We ran DFT-r2SCAN on the (001) surface plane of Zr3Co (space group Cmcm, No. 63) (top layer Zr, then ZrCo) and found that its surface formation energy is 1.83 J m-2. We ran r2SCAN+rVV10 on the (001) surface of ZrSiTe (space group P4/nmm) (ending in Te over Zr) and found that its surface formation energy is 0.24 J m-2. When the (001) surface of V3Au2 (space group I4/mmm) (ending in Au over V) is calculated with DFT-r2SCAN, the surface formation energy is 1.20 J m-2. We ran DFT-r2SCAN on the (0001) surface plane of MgRhF6 (space group R-3, No. 148) (top layer half a layer of Mg, then 3 F) and found that its surface formation energy is 0.50 J m-2. We ran r2SCAN+rVV10 on the (110) surface plane of CuHg2AlTe4 (space group Pmn21, No. 31) (top layer Al, then Te) and found that its surface formation energy is 0.36 J m-2. We ran r2SCAN+U on the (111) surface of MnPO4·H2O (space group C2/c) (ending in O over O) and found that its surface formation energy is 0.70 J m-2. We ran DFT-r2SCAN on the (01-12) surface plane of NiIr2F9 (space group P321, No. 150) (top layer IrF3, then F) and found that its surface formation energy is 0.56 J m-2. When the (001) surface of ThPS (space group P4/nmm) (ending in S over Th) is calculated with DFT-r2SCAN, the surface formation energy is 0.48 J m-2.